Crystal; Space group; Functional; Formation energy [eV per atom]
intermetallic Zr2Pd9Hg; P4/mmm; r²SCAN; -0.66